Simulation summary

r2SCAN+rVV10 run on clean (111) surface of copper, N atom (in C6H18N3Sn; bonded to 2 C and Sn; one of 2 alike) of reacted Sn(NMe2)4 (split into C6H18N3Sn (on Cu) and C2H6N (on Cu)), coverage 0.67 per nm² (remark: other products may be lower) finished: length of the shortest nitrogen–carbon bond = 1.44 Å, length of the longest nitrogen–carbon bond = 1.45 Å, bond distance R(N–Sn) = 2.05 Å, vertical distance above the highest heavy atom of the adsorbate-free surface = 3.6 Å
r2SCAN+rVV10 run on hydroxylated m-HfO₂(1̄11) termination (per nm²: 2.3 terminal OH, 2.3 μ-OH, 2.3 H₂O), N atom (bonded to 2 C and Hf, and to Hf of the surface) of intact adsorbed Hf(NEtMe)4, coverage 0.76 per nm² (remark: at best metastable, as a reacted form is lower; a bond of the surface opens) finished: length of the shortest nitrogen–carbon bond = 1.48 Å, length of the longest nitrogen–carbon bond = 1.50 Å, bond distance R(N–Hf) = 2.27 Å, adsorbate–substrate bond distance d(N–Hf) = 2.48 Å, vertical distance above the highest heavy atom of the adsorbate-free surface = 0.6 Å